Calculated properties

Compound	Symmetry	Method	Volume [Å³/atom]
InSbSnS	R3m, no. 160	r²SCAN+rVV10	30
Na4SnSe4 (sodium tin selenide)	P-421c, no. 114	LDA	25